First-principles data

According to PET-OMat-S (machine-learned potential), the point defect In_Zn in Ti2PdZn [No. 216] (substitution level 1/8) has an energy of substitution of 0.11 eV.
At the SevenNet-l3i5 (machine-learned potential) level, the (001) surface of GdBiO4 [P21/c] (7.7 Å film) shows a surface energy per unit area of 0.95 J/m^2.
At the r2SCAN+D3(BJ)-ATM level, the point defect v_N[0] (next to 2 Li, 2 Nb and 2 Sc) in LiSc2NbN4 [No. 42] (32-atom cell, chemical potentials of the pure elements) shows a defect formation enthalpy ΔH_f of 2.80 eV.
At the DFT-LDA level, RbKBi2O4 [No. 5] shows a directional harmonic mean hole mass ⟨1/m_h*⟩⁻¹ of 1.560 m_0.